Computed values

* Ni4MnSi4Ge2 in C2, monoclinic: r²SCAN net spin moment 0.38 Bohr magnetons per atom